DFT results

Compound, Space group, Case, Functional, Remark, Result, measured
MgS0.625Se0.375/CdS0.9375Se0.0625 interface grown on InP(110), -, -, HSE06 with spin–orbit coupling, the hole barrier from the first layer into the second missed its lab check, VBO (MgS0.625Se0.375 relative to CdS0.9375Se0.0625) -0.409 eV, -
orthorhombic Zr3RuIr2, "Cmmm, no. 65", -, r²SCAN, -, Ir NQCC (absolute value) 114 MHz; highest ν_NQR(Ir) 57.1 MHz, -
tetragonal Lu5Ir4Ge10, "P4/mbm, no. 127", -, r²SCAN, -, EFG Vzz (Ir) -9.53 ×10²¹ V/m²; Ir-site field-gradient asymmetry parameter 0.67; Ir NQCC (absolute value) 188 MHz; highest ν_NQR(Ir) 101 MHz, -
triclinic Ge7Si25, "P1, no. 1", -, HSE06 with spin–orbit coupling, -, "σ/τ (no doping, third principal direction, T = 900 K) 0.020 ×10¹⁸ per Ω m s", -
Pd14PtZn, P4/mmm, -, r²SCAN, -, EFG Vzz (Pt) 2.05 ×10²¹ V/m²; Pt-site field-gradient asymmetry parameter 0.00, -
rhombohedral CrMnFe6, "R-3m, no. 166", -, r²SCAN with spin–orbit coupling, -, magneto-crystalline anisotropy energy density K_MCA -0.39 MJ/m³; E_MAE -0.029 meV per magnetic atom, -
monoclinic Ti2IrSe6, "C2/m, no. 12", -, r²SCAN+rVV10, -, EFG Vzz (Ir) 12.4 ×10²¹ V/m²; Ir-site field-gradient asymmetry parameter 0.11, -
monoclinic YIrF7, "P21/c, no. 14", -, r²SCAN, -, modulus of the Ir atomic spin moment with SO coupling 0.07 Bohr magnetons, -
orthorhombic CsHg2S2Cl, "Pmmn, no. 59", -, r²SCAN+rVV10, -, Hg NQCC (absolute value) 661 MHz; highest ν_NQR(Hg) 333 MHz, -
orthorhombic K2AuVSe4, "Fddd, no. 70", 197Au Mössbauer parameters, r²SCAN+rVV10, -, QS(Au) -1.28 mm/s; EFG Vzz (Au) -12.0 ×10²¹ V/m²; Au-site field-gradient asymmetry parameter 0.14, -
double perovskite Ba2ScTaO6, "Fm-3m, no. 225", tungsten-for-tantalum substitution, r²SCAN with HSE06 band edges, further charges may be stable, ε(+1/0) − Ev 3.86 eV; Ec − ε(+1/0) 0.80 eV; ε(0/−1) − Ev 4.14 eV; Ec − ε(0/−1) 0.52 eV; ε(−1/−2) − Ev 4.36 eV; Ec − ε(−1/−2) 0.29 eV, -
K3Na2BiF9, P-3m1, -, r²SCAN, -, convex hull distance ΔE_hull 82 meV per atom; energy of cohesion 3.70 eV/atom; density ρ 3.54 g/cm³; formation energy with SOC -2.674 eV/atom, -
tetragonal ZrOTe, "P4/nmm, no. 129", "fluorine-for-oxygen substitution, at the chemical potential limit most favorable to the defect", r²SCAN+rVV10 with HSE06 band edges, further charges may be stable, formation energy (EF = Eg/2) 0.47 eV, -
trigonal BaSr2MgSi2O8, "P-3m1, no. 164", "cobalt-for-magnesium substitution, at the chemical potential limit most favorable to the defect", r²SCAN with HSE06 band edges, further charges may be stable, formation energy (EF = Eg/2) 0.28 eV, -
hexagonal BaPd3In2, "P6/mmm, no. 191", -, r²SCAN, -, daylight transmission at 10 nm thickness 39 %, -
monoclinic Sr2Au2Sn, "C2/c, no. 15", -, r²SCAN, -, EFG Vzz (Au) 40.5 ×10²¹ V/m²; Au-site field-gradient asymmetry parameter 0.31, -
monoclinic La2CuSi2, "C2/m, no. 12", -, r²SCAN, -, magnetic moment 0.00 μB per atom, -
orthorhombic TaFeGe, "Pnma, no. 62", -, r²SCAN with spin–orbit coupling, -, m_orb(Ta) for M ∥ b -0.013 Bohr magnetons; m_orb(Ta) for M ∥ a 0.001 Bohr magnetons, -
monoclinic La3RhAuO, "P21/m, no. 11", 197Au Mössbauer parameters, r²SCAN, -, QS(Au) 1.35 mm/s; EFG Vzz (Au) 12.5 ×10²¹ V/m²; Au-site field-gradient asymmetry parameter 0.36, -
amorphous Al0.9Mg0.1O1.45 on 4H-SiC, -, -, r²SCAN, a learned potential made the glass, gate dielectric density 3.007 g/cm³; high-frequency dielectric constant of the insulator 2.719, -
monoclinic RbLaW2O8, "C2/m, no. 12", tungsten on the lanthanum site, r²SCAN with HSE06 band edges, -, ε(0/−2) − Ev 4.28 eV; Ec − ε(0/−2) 0.92 eV; ε(−2/−3) − Ev 4.93 eV; Ec − ε(−2/−3) 0.27 eV, -
monoclinic CrSeS, "P21/m, no. 11", -, r²SCAN, -, spin-wave stiffness constant D 428 meV Å²; A_exch 6.9 pJ/m, -
ZrMoSi, Pnma, "neutral Zr vacancy, Zr-rich", r²SCAN, -, unrelaxed defect formation energy 4.52 eV, -
Ba8Bi4H2O, I4/mmm, holes, r²SCAN with spin–orbit coupling, "The undoped crystal's own electrons and holes change the coefficient by 10 μV/K or more up to 10¹⁸ per cm³ at 600 K and up to 10¹⁹ at 900 K, and the second set's often at heavier doping and lower temperature too. Those values hang on the gap, and on giving electrons and holes the same relaxation time. r2SCAN usually makes a gap too narrow", peak relaxation-time-normalized power factor at 300 K 2.6 ×10¹⁰ W/(m K² s); peak relaxation-time-normalized power factor at 600 K 6.8 ×10¹⁰ W/(m K² s); peak relaxation-time-normalized power factor at 900 K 11 ×10¹⁰ W/(m K² s), -
I-42d SiO2(110) on I4/mmm Bi2O2Te(101), -, -, r²SCAN+rVV10 with HSE06 band edges, -, CBO (SiO2 relative to Bi2O2Te) 3.96 eV, -
C15 MgCu2, -, -, revPBE+D3, -, longitudinal sound speed 5.38 km s⁻¹; shear sound velocity 2.84 km s⁻¹; characteristic Debye temperature Θ 397 K, Debye temperature = 332 K (C15)
trigonal Ca6AgIn2, "P-3m1, no. 164", -, r²SCAN, -, EFG Vzz (In) 5.26 ×10²¹ V/m²; In-site field-gradient asymmetry parameter 0.00; In NQCC (absolute value) 98.1 MHz; highest ν_NQR(In) 16.4 MHz, -
tetragonal NbO(AsO4), "P4/n, no. 85", "fluorine-for-oxygen substitution, 2c site (0.25, 0.25, 0.73), most favorable growth conditions for this defect", r²SCAN with HSE06 band edges, further charges may be stable, formation energy (EF = Eg/2) -0.54 eV, -
tetragonal Ti5Mn4Ru, "P4/mmm, no. 123", -, r²SCAN, -, Curie point Tc 823 K; mean-field ordering temperature 1070 K; Curie–Weiss temperature 1070 K; magnon bandwidth 475 meV, -
monoclinic AgNiTiS3, "P21/m, no. 11", -, r²SCAN with spin–orbit coupling, -, μ_orb of Ag (spins ∥ [1 0 0.64]) 0.004 Bohr magnetons; μ_orb of Ni (spins ∥ [1 0 0.64]) 0.060 Bohr magnetons; μ_orb of Ti (spins ∥ [1 0 0.64]) -0.003 Bohr magnetons, -
monoclinic Cs6Br5, "C2/m, no. 12", -, r²SCAN+rVV10, -, electron effective mass m* 1.50 m0, -
orthorhombic NiCo3Cr8S16, "Pmm2, no. 25", -, r²SCAN, -, E_VBM − E_VBM(opposite spin) 0.05 eV; onset of opposite-spin states above the bottom of the conduction band 0.67 eV, -